Calculated properties

We ran r2SCAN+rVV10 on a surface Ir atom (bonded to H and 9 Ir; level with the adsorbate-free surface's top heavy atom; one of 2 alike) beside the adsorbed product of the step AlHMe2 → AlMe2* + H* on adsorbate-free Ir (111) facet (adsorbed at a surface density of 0.98 × 10¹⁴ per cm²) (remark: the product may have lower forms) and found that its bond length d(Ir-H) is 1.95 Å, its smallest bond length d(Ir–Ir) is 2.67 Å and its maximum Ir–Ir bond length is 2.77 Å.